Computed values

HSE06 + transition-state theory with a kT/h prefactor predicts that missing O atom near the interface of amorphous ZrO2 with amorphous SiO2 (1.2 Å into the amorphous ZrO2 from interface 1, total charge +2, reaction: H in the O vacancy + H on a nearby anion → the vacancy + H2) (remark: one path at one site in one model; an end point may not be fully relaxed; more than one step, with one saddle converged; not checked against measurements) has a log₁₀ of the forward reaction rate (s⁻¹) including zero-point energy at 125 °C of 6.5, a log₁₀ of the forward reaction rate (s⁻¹) including zero-point energy at 400 °C of 9.3, a decadic logarithm of the ZPVE-corrected rate constant of the reverse reaction in s⁻¹ at 125 °C of -2.9 and a decadic logarithm of the ZPVE-corrected rate constant of the reverse reaction in s⁻¹ at 400 °C of 3.8.